Simulation summary

Task: estimate the ωB97M-V/C-PCM//B3LYP-D4 with no outer waters result for the formation of [BaCl(H<sub>2</sub>O)<sub>7</sub>]⁺ from [Ba(H<sub>2</sub>O)<sub>9</sub>]²⁺ and Cl⁻ in aqueous solution with release of 2 H<sub>2</sub>O (remark: the same calculation in ωB97M-V/SMD missed its lab check).
Answer: log10 of the binding constant at 25 °C 2.2

Q: What does ωB97M-V/SMD//B3LYP-D4 with no outer waters give for the solution equilibrium [Ga(H<sub>2</sub>O)<sub>6</sub>]^3+ + C<sub>4</sub>H<sub>13</sub>N<sub>3</sub> <=> [Ga(C<sub>4</sub>H<sub>13</sub>N<sub>3</sub>)(H<sub>2</sub>O)<sub>3</sub>]^3+ + 3 H<sub>2</sub>O with water as the solvent (ligand, in any protonation state: diethylenetriamine) (remark: this method missed its lab check; the method's mean absolute error on like measurements is 9.3 log units)?
A: The log10 of the binding constant at 25 °C is 27.5 and the standard Gibbs energy of reaction at 25 °C is -156.9 kJ/mol.

Task: estimate the PBE0-D3(BJ)/SMD//B3LYP-D4 with no outer waters result for the aqueous complexation reaction [In(H<sub>2</sub>O)<sub>6</sub>]³⁺ + C<sub>3</sub>H<sub>6</sub>NO<sub>2</sub>⁻ = [In(C<sub>3</sub>H<sub>7</sub>NO<sub>2</sub>)(OH)(H<sub>2</sub>O)<sub>4</sub>]²⁺ + H<sub>2</sub>O (ligand, in any protonation state: L-alaninate) (remark: the same calculation in ωB97M-V/SMD missed its lab check; the method's mean absolute error on like measurements is 10.0 log units).
Answer: log10 of the binding constant at 25 °C 19.3

Q: What does r2SCAN-D4/SMD//B3LYP-D4 with 12 explicit outer waters give for the aqueous equilibrium [Bi(NH3)3(H2O)5]³⁺ + NH3 ⇌ [Bi(NH3)4(H2O)4]³⁺ + H2O (remark: the same calculation in ωB97M-V/SMD missed its lab check; the method's mean absolute error on like measurements is 2.9 log units)?
A: The log10 of the binding constant at 25 °C is 4.5.

Q: What does r2SCAN-D4/SMD//B3LYP-D4 with 12 explicit outer waters give for the ligand-exchange equilibrium [Ti(H<sub>2</sub>O)<sub>6</sub>]³⁺ + HPO<sub>4</sub>²⁻ ⇄ [Ti(H<sub>2</sub>PO<sub>4</sub>)(OH)(H<sub>2</sub>O)<sub>4</sub>]⁺ + H<sub>2</sub>O in aqueous medium (ligand, in any protonation state: phosphate) (remark: the same calculation in ωB97M-V/SMD missed its lab check; the method's mean absolute error on like measurements is 2.9 log units)?
A: The log10 of the binding constant at 25 °C is 5.9.

Q: What does r2SCAN-D4/SMD//B3LYP-D4 with no outer waters give for the reaction [Hg(NO<sub>3</sub>)(H<sub>2</sub>O)<sub>5</sub>]⁺ + NO<sub>3</sub>⁻ ⇌ [Hg(NO<sub>3</sub>)<sub>2</sub>(H<sub>2</sub>O)<sub>4</sub>] + H<sub>2</sub>O in water (ligand, in any protonation state: nitrate) (remark: the same calculation in ωB97M-V/SMD missed its lab check; the method's mean absolute error on like measurements is 10.1 log units)?
A: The log10 of the binding constant at 25 °C is 1.8.

Task: estimate the r2SCAN-D4/SMD//B3LYP-D4 with 12 explicit outer waters result for the solution equilibrium [Ga(H<sub>2</sub>O)<sub>6</sub>]^3+ + C<sub>6</sub>H<sub>18</sub>N<sub>4</sub> <=> [Ga(C<sub>6</sub>H<sub>19</sub>N<sub>4</sub>)(OH)(H<sub>2</sub>O)<sub>2</sub>]^3+ + 3 H<sub>2</sub>O with water as the solvent (ligand, in any protonation state: triethylenetetramine) (remark: the same calculation in ωB97M-V/SMD missed its lab check; the method's mean absolute error on like measurements is 2.9 log units).
Answer: log10 of the binding constant at 25 °C 20.9

Task: estimate the r2SCAN-D4/SMD//B3LYP-D4 with no outer waters result for the aqueous equilibrium [Ru(C2H4NO2)2(H2O)2]⁺ + C2H4NO2⁻ ⇌ [Ru(C2H4NO2)3] + 2 H2O (ligand, in any protonation state: glycinate) (remark: the same calculation in ωB97M-V/SMD missed its lab check; the method's mean absolute error on like measurements is 10.1 log units).
Answer: log10 of the binding constant at 25 °C 19.9

Q: What does ωB97M-V/SMD//B3LYP-D4 with 12 explicit outer waters give for the complexation reaction [Co(C<sub>2</sub>H<sub>3</sub>O<sub>2</sub>)<sub>2</sub>(H<sub>2</sub>O)<sub>4</sub>] + C<sub>2</sub>H<sub>3</sub>O<sub>2</sub>⁻ → [Co(C<sub>2</sub>H<sub>3</sub>O<sub>2</sub>)<sub>3</sub>(H<sub>2</sub>O)<sub>3</sub>]⁻ + H<sub>2</sub>O in water (ligand, in any protonation state: acetate) (remark: this method missed its lab check; the method's mean absolute error on like measurements is 2.5 log units)?
A: The log10 of the binding constant at 25 °C is 1.6 and the standard Gibbs energy of reaction at 25 °C is -9.0 kJ/mol.

Task: estimate the r2SCAN-D4/SMD//B3LYP-D4 with 12 explicit outer waters result for the reaction of the [Cr(C<sub>2</sub>O<sub>4</sub>)(H<sub>2</sub>O)<sub>4</sub>]⁺ cation with the C<sub>2</sub>O<sub>4</sub>²⁻ dianion in water to produce [Cr(C<sub>2</sub>O<sub>4</sub>)<sub>2</sub>(H<sub>2</sub>O)<sub>2</sub>]⁻ plus 2 H<sub>2</sub>O (ligand, in any protonation state: oxalate) (remark: the same calculation in ωB97M-V/SMD missed its lab check; the method's mean absolute error on like measurements is 2.9 log units).
Answer: log10 of the binding constant at 25 °C 11.5

Q: What does r2SCAN-D4/SMD//B3LYP-D4 with no outer waters give for the conversion of [Fe(C<sub>2</sub>H<sub>8</sub>N<sub>2</sub>)(H<sub>2</sub>O)<sub>4</sub>]²⁺ to [Fe(C<sub>2</sub>H<sub>8</sub>N<sub>2</sub>)<sub>2</sub>(H<sub>2</sub>O)<sub>2</sub>]²⁺ in water with uptake of one C<sub>2</sub>H<sub>8</sub>N<sub>2</sub> and loss of 2 H<sub>2</sub>O (ligand, in any protonation state: ethylenediamine) (remark: the same calculation in ωB97M-V/SMD missed its lab check; the method's mean absolute error on like measurements is 10.1 log units)?
A: The log10 of the binding constant at 25 °C is 8.4.

Task: estimate the ωB97M-V/C-PCM//B3LYP-D4 with no outer waters result for [Co(H<sub>2</sub>O)<sub>6</sub>]²⁺ + C<sub>7</sub>H<sub>3</sub>NO<sub>4</sub>²⁻ = [Co(C<sub>7</sub>H<sub>3</sub>NO<sub>4</sub>)(H<sub>2</sub>O)<sub>3</sub>] + 3 H<sub>2</sub>O (aqueous) (ligand, in any protonation state: dipicolinate) (remark: the same calculation in ωB97M-V/SMD missed its lab check).
Answer: log10 of the binding constant at 25 °C 25.4

Q: What does r2SCAN-D4/SMD//B3LYP-D4 with no outer waters give for the aqueous equilibrium [Zn(H2O)6]²⁺ + C10H8N2 ⇌ [Zn(C10H8N2)(H2O)4]²⁺ + 2 H2O (ligand, in any protonation state: 2,2′-bipyridine) (remark: the same calculation in ωB97M-V/SMD missed its lab check; the method's mean absolute error on like measurements is 10.1 log units)?
A: The log10 of the binding constant at 25 °C is 9.9.

Q: What does PBE0-D3(BJ)/SMD//B3LYP-D4 with 12 explicit outer waters give for the complex formation equilibrium C<sub>3</sub>H<sub>4</sub>N<sub>2</sub> + [Mn(C<sub>3</sub>H<sub>4</sub>N<sub>2</sub>)(H<sub>2</sub>O)<sub>5</sub>]²⁺ ⇌ [Mn(C<sub>3</sub>H<sub>4</sub>N<sub>2</sub>)<sub>2</sub>(H<sub>2</sub>O)<sub>4</sub>]²⁺ + H<sub>2</sub>O in aqueous medium (ligand, in any protonation state: pyrazole) (remark: the same calculation in ωB97M-V/SMD missed its lab check; the method's mean absolute error on like measurements is 3.3 log units)?
A: The log10 of the binding constant at 25 °C is -0.9.

Task: estimate the ωB97M-V/C-PCM//B3LYP-D4 with no outer waters result for the formation of [Ru(C<sub>3</sub>H<sub>2</sub>O<sub>4</sub>)<sub>3</sub>]³⁻ and 2 H<sub>2</sub>O from [Ru(C<sub>3</sub>H<sub>2</sub>O<sub>4</sub>)<sub>2</sub>(H<sub>2</sub>O)<sub>2</sub>]⁻ and C<sub>3</sub>H<sub>2</sub>O<sub>4</sub>²⁻ in water (ligand, in any protonation state: malonate) (remark: the same calculation in ωB97M-V/SMD missed its lab check).
Answer: log10 of the binding constant at 25 °C 18.2

Task: estimate the ωB97M-V/C-PCM//B3LYP-D4 with no outer waters result for the aqueous equilibrium [Al(H2O)6]³⁺ + C8H4O4²⁻ ⇌ [Al(C8H4O4)(H2O)4]⁺ + 2 H2O (ligand, in any protonation state: phthalate) (remark: the same calculation in ωB97M-V/SMD missed its lab check).
Answer: log10 of the binding constant at 25 °C 33.8